{"compound": "the aqueous cleavage of the Si-O bond of Si(OSiH3)2(OH)-OSiH3 (a cluster model of SiO2) by OH⁻", "system": "3 further explicit waters, etchant at 1 mol/L, associative path", "method": "ωB97M-V/C-PCM//B3LYP-D4", "remark": "this method missed its lab check", "Gibbs energy of the reactant complex relative to the separated reactants (25 °C) [kJ/mol]": -23.1, "Gibbs energy of the first transition state relative to the separated reactants (Si-O forms and 2 H transfers, 25 °C) [kJ/mol]": 40.8, "Gibbs energy of the intermediate relative to the separated reactants (adduct, 25 °C) [kJ/mol]": -7.4, "Gibbs energy of the second transition state relative to the separated reactants (Si-O breaks, 25 °C) [kJ/mol]": 22.4, "Gibbs energy of the product complex relative to the separated reactants (25 °C) [kJ/mol]": -17.0}
{"compound": "a free-standing (10-10) film of 6 cation layers cut from wurtzite (P63mc) AlN", "system": "2×1 cell, with 2 HCl taken up on each face per 31 Å² cell", "method": "r2SCAN+rVV10", "remark": "not checked against measurements", "surface energy (mean of both faces, relative to the crystal and free HCl at 0 K) [J/m²]": -0.77, "energy relative to the bulk wurtzite (P63mc) phase and free HCl at 0 K [meV per cation]": -122.7, "energy change from the bare film (per HCl taken up, negative if favorable) [eV]": -3.280}
{"compound": "low-density amorphous InGaZnO4 (5.53 g/cm³)", "system": "Zn atom (bonded to 4 O; 3.15 Å from the defect) at an O vacancy holding one H (charge -1; as H on metal; the missing O was bonded to 2 In and 1 Zn; nearest metals In at 2.0 Å, In at 2.1 Å, Zn at 2.7 Å, Zn at 3.5 Å and In at 3.6 Å)", "method": "HSE06 on r2SCAN geometries", "remark": "such values missed their lab check; a learned potential made the glass; it may ionize in a larger cell; metals trap two of the electrons, and in HSE06 such forms are almost never as stable as charge +1", "quadrupole coupling C_Q of ⁶⁷Zn [MHz]": -22.2}
{"compound": "Ga2MgSc2", "space_group": "P4/mbm", "system": "r2SCAN structure", "method": "LAK + Boltzmann transport with a constant mean free path", "remark": "not checked against measurements", "transverse orbital magnetoresistance Δρ/ρ (averaged over three axes, with field times mean free path at 100 T nm) [%]": 2.4, "transverse orbital magnetoresistance Δρ/ρ (averaged over three axes, with field times mean free path at 1000 T nm) [%]": 46, "longitudinal orbital magnetoresistance Δρ/ρ (averaged over three axes, with field times mean free path at 100 T nm) [%]": 1.4, "longitudinal orbital magnetoresistance Δρ/ρ (averaged over three axes, with field times mean free path at 1000 T nm) [%]": 24}
{"compound": "gas-phase reaction HCl + Si(OH)3(Si(OH)3) → SiH(OH)3 + SiCl(OH)3", "system": "second reactant: a molecular model of an oxygen vacancy, which is an Si-Si bond; surface modeled: silica", "method": "ωB97X-D3(BJ)", "reaction entropy at 298 K and 1 bar [J/(mol K)]": 35.6, "zero-point contribution to the reaction enthalpy [kJ/mol]": 4.6}
{"compound": "Gd-doped wurtzite AlN with Gd on 33.3% of cation sites", "system": "stress-free, one quasi-random Al32Gd16N48 cell", "method": "r2SCAN+rVV10", "effective coordination number of Al": 3.9, "mean bond length of Al [Å]": 1.924, "effective coordination number of Gd": 4.0, "mean bond length of Gd [Å]": 2.259, "effective coordination number of N": 3.3, "mean bond length of N [Å]": 1.966}
{"compound": "ordered Hf0.5Zr0.5O2", "space_group": "Pc", "system": "substitutional gallium impurity at the hafnium site, net spin 1 μB at charge 0 and 0 μB at charge -1", "method": "r2SCAN", "remark": "the same atoms are lower as another defect; from an extrapolated curve; such values missed their lab check", "relaxation energy (charge 0, from the geometry of charge -1) [eV]": 0.77, "Huang Rhys factor (charge 0, from the geometry of charge -1)": 22}
{"compound": "silanol-terminated SiO2 (α-cristobalite, (101) face) with 4.9 single ≡Si–OH sites per nm²", "system": "C atom (bonded to 3 C and Y; one of 3 alike) of intact adsorbed Y(MeCp)3, coverage 0.61 per nm²", "method": "r2SCAN on r2SCAN+rVV10 geometries", "Bader charge of C (ground state) [e]": -0.26, "Bader charge of C (with the core hole, counting its charge) [e]": -1.28, "adsorbate's gain of Bader electrons with the core hole (which overstates the charge transfer)": 0.07}
{"compound": "wurtzite CdSe", "space_group": "P63mc", "system": "substitutional copper impurity at the cadmium site", "method": "HSE06", "remark": "spin-orbit coupling matters here, and is left out; less sure for a partly filled d or f shell; this method missed its lab check", "transition level above valence band (0/-1) [eV]": 0.65, "transition level below conduction band (0/-1) [eV]": 0.93, "observed": "CdSe (P63mc): defect level above the valence band 0.6 eV (for Cu, acceptor), defect level above the valence band 0.64 eV (for Cu, acceptor, Cd site)"}
{"compound": "gas-phase dissociative ionization e⁻ + Sn(nBu)Cl2 → SnCl2 + nBu⁺ (rearranged) + 2 e⁻", "method": "PBE0-D3(BJ)//ωB97X-D3(BJ)", "remark": "not checked against measurements", "thermochemical threshold energy at 0 K [eV]": 7.96}
{"compound": "otherwise bare Si(001)-(2×1)", "system": "reaction GeH3* → GeH2* + H* (decomposition of an adsorbed fragment; the group's H moves to a surface Si atom that is three or more bonds from its site, and its Ge atom bonds to a surface Si atom that is two bonds from its site) at the two atoms of one dimer (Si-GeH3 and Si-H), 2.36 nm² cell", "method": "HSE06-D3(BJ)//r2SCAN+rVV10", "remark": "r2SCAN+rVV10 missed its lab check on barriers; a lower path may exist; its electronic state is in doubt; the path was followed in a higher electronic state", "activation barrier [eV]": 0.87, "reverse barrier [eV]": 1.55}
{"compound": "fourth transition state in the aqueous cleavage of the Si-O bond of SiF3-OSiH3 (a cluster model of SiO2) by water (helped by F⁻)", "system": "3 further explicit waters, etchant at 1 mol/L, associative path; at this point: Si-F breaks and H transfer", "method": "B3LYP-D4/C-PCM", "Si-O distance (bond to the leaving group) [Å]": 1.688, "magnitude of the imaginary frequency [cm-1]": 196}
{"compound": "thermal ALD of NiSi on the nickel/silicon-terminated (111) face of NiSi with (TMEDA)NiCl2 in the first half-cycle and SiH3N(CH3)2 in the second", "system": "doses: 10 Pa for 2 s then 100 Pa for 10 s, with 5 s purges, tmeda: tetramethylethylenediamine", "method": "a mean-field microkinetic model on rev-vdW-DF2 (worse than guessing on published processes)", "remark": "this model missed its lab check; growth from the precursor alone may be false; the model has no sink for the precursor's carbon, so any that stays limits growth; some by-products' volatility is assumed; rests on which adsorbates are assumed to crowd each other; the film may be impure", "lowest temperature of the ALD window (scanned from 50 to 400 °C) [°C]": 125}
{"compound": "amorphous multicomponent oxide with In, Ga and Zn cations in a mole ratio of 10:1:1", "system": "O atom (bonded to 2 In and 1 Ga at 1.79 to 2.17 Å), defect-free, quenched sample 2", "method": "r2SCAN with semicore states", "remark": "such values missed their lab check; a learned potential made the glass", "quadrupole coupling C_Q of ¹⁷O [MHz]": 5.47}
{"compound": "H_i defect in amorphous Ga-Zn oxide, cation ratio Ga:Zn = 1:1", "system": "charge -1, as a hydroxyl whose O is bonded to Ga at 1.86 Å, Zn at 1.94 Å, with the next O 1.71 Å from H", "method": "r2SCAN", "remark": "a learned potential made the glass; this method's wavenumbers just missed their lab check", "harmonic O-H stretch wavenumber [cm-1]": 3318, "O-H bond length [Å]": 0.983, "Bader charge of H [e]": 0.62}
{"compound": "the reaction RhCp(CO)2* → Rh(CO)2* + (Cp)* on Rh(111) precovered with 3.8 NH per nm²", "system": "1.57 nm² cell", "method": "r2SCAN+rVV10//rev-vdW-DF2", "remark": "the same calculation in rev-vdW-DF2 missed its lab check on clean surfaces' barriers; DFT didn't follow the whole path; the slab's lower magnetic state isn't used; the clean surface's value is doubtful; it binds differently on the clean surface", "energy of the transition state less that on the clean surface, both relative to the gas [eV]": 0.28}
{"compound": "Ti(OiPr)4 adsorbed on hydroxylated monoclinic ZrO2(-111), with 4.5 bridging OH per nm²", "system": "coverage 0.56 per nm², intact", "method": "r2SCAN+rVV10", "remark": "a bond of the surface opens", "deformation energy of the surface [eV]": 1.32, "deformation energy of the adsorbate [eV]": 2.40, "interaction energy of the deformed adsorbate and surface [eV]": -6.91, "nonlocal dispersion term of the adsorption energy [eV]": -1.10}
{"compound": "nitrided SiO2 on the polar faces of 4H-SiC", "system": "C atom (bonded to 2 O at 1.30 to 1.41 Å and 1 Si at 1.82 Å; bonded to the added O; 0.3 Å into the 4H-SiC from the interface at the C face (000-1) of 4H-SiC) at interstitial O (charge +1; spin moment 1 μB; 0.8 Å into the 4H-SiC from the interface at the C face (000-1) of 4H-SiC) in a stack", "method": "HSE06", "remark": "one small model of the interface; a lower structure may be missing", "intrinsic-atomic-orbital (IAO) charge of C (ground state) [e]": 0.02}
{"compound": "aqueous oxidation of the Si-Si bond of SiH3-SiH3 (a cluster model of silicon) by peracetic acid", "system": "3 further explicit waters, etchant at 1 mol/L, one-step oxidation", "method": "ωB97M-V/C-PCM//B3LYP-D4", "remark": "this method missed its lab check; the change with temperature is unreliable", "log10 of the Eyring rate per bond in s⁻¹ (80 °C, 1 mol/L of etchant)": -8.3}
{"compound": "polar orthorhombic (Pca21) HfO2 with Y on 12.5% of the cation sites, Si on 6.25% of the cation sites and compensating vacancies on 3.12% of the O sites", "system": "stress-free, one quasi-random Hf26Y4Si2O62 cell", "method": "r2SCAN+rVV10", "remark": "the polar phase is strongly distorted", "effective coordination number of O": 3.0, "mean bond length of O [Å]": 2.065}
{"compound": "gaseous IrH(PF3)", "system": "name: hydrido(trifluorophosphine)iridium", "method": "B2GP-PLYP-D3(BJ)//ωB97X-D3(BJ)", "remark": "not checked against measurements; includes a large, rough spin-orbit shift", "adiabatic electron affinity [eV]": 2.22}
{"compound": "H_O in a-InZnO (In:Zn = 1:2)", "method": "r2SCAN", "remark": "a learned potential made the glass; not checked against measurements; the RPA puts such levels lower in energy; some of its traps are shallow in r2SCAN, and may ionise in a larger cell", "standard deviation over sites of the transition level (+1/-1) [eV]": 0.25, "standard deviation over sites of the transition level (+1/-1, after any downhill hop at each charge) [eV]": 0.22}
{"compound": "N solute at the Σ13(431)[-111] symmetric tilt grain boundary of fcc Cu", "system": "interstitial, 3.07 solute atoms per nm²", "method": "LAK + Landauer transport", "remark": "the same calculation in r2SCAN missed its lab check on pure metals' clean boundaries; the solute changed the boundary's structure; may not be converged", "specific resistance added to the clean boundary's [fΩ m²]": 0.438, "specific resistance [fΩ m²]": 0.584, "mean electron reflection probability [%]": 40.3, "Landauer conductance per area [×10¹⁵ S/m²]": 0.6890}
{"compound": "gas-phase formation of Hf(NH2NH)Cl3 and HCl from HfCl4 and N2H4 by protonolysis", "method": "transition-state theory with Eckart tunneling on r2SCAN-D4//ωB97X-D3(BJ)", "remark": "the same calculation in ωB97M-V missed its lab check on rates", "log10 of the rate constant in cm³ molecule⁻¹ s⁻¹ (100 °C, high-pressure limit)": -15.6, "log10 of the rate constant in cm³ molecule⁻¹ s⁻¹ (200 °C, high-pressure limit)": -15.2, "log10 of the rate constant in cm³ molecule⁻¹ s⁻¹ (300 °C, high-pressure limit)": -14.9, "log10 of the rate constant in cm³ molecule⁻¹ s⁻¹ (400 °C, high-pressure limit)": -14.6}